With PET-MAD (a learned potential, grain ang: 16, relaxed ang: 12), we obtain for a Ru (20-23) GB with C and S co-segregated to interstice 2 and the compressed substitutional site respectively a segregation energy normalized by the number of defects of -0.668 eV and an excess volume of 0.665 Å. With r²SCAN, we obtain for Ru (10-14) GB structure 2 with C_i at site 2 a segregation energy normalized by the number of defects of -1.78 eV, a grain boundary formation energy of 0.883 J m⁻², an excess volume of 0.339 Å and a specific grain boundary resistance of 0.4605 fΩ m². With a tunnelling model on r2SCAN (VASP, relaxed), we obtain for substitutional Ga on Si site 1 (1 Ge and 3 Si neighbors) in layer 2 of the a-Ti0.33(Si,Ge)0.67/Si0.5Ge0.5 interface (sample 4) a log10 of the specific contact resistance in Ω cm² of -9.14.